Within SCAN, P-gold(I) bromide is found to have an electron effective mass of 0.74 m_e.

InGa2Al3As4P2 [P1] was studied in DFT-PBE, where its electron effective mass equals 0.10 m_e.

cubic GaB3As4 [P-43m, cubic] was studied in DFT-PBE, where its electron effective mass equals 0.26 m_e.

4H-SnS2 [P63mc] was studied in PBE+D3(BJ), where its electron effective mass equals 0.37 m_e.

rhombohedral Mg2TiGeO6 [R3, rhombohedral] was studied in DFT-r2SCAN, where its electron effective mass equals 1.53 m_e.

Within PBE+D3(BJ), a sheet of InTe [P63/mmc] (3 layers) is found to have an electron effective mass of 0.31 m_e.

A 2D slab of hexagonal MoSSe [P6_3mc, hexagonal] (layer count 1) was studied in LDA (VWN) (remark: doubtful), where its electron effective mass equals 0.54 m_e.

trigonal CdSnPbCl6 [P312, trigonal] was studied in LDA (VWN), where its electron effective mass equals 0.36 m_e.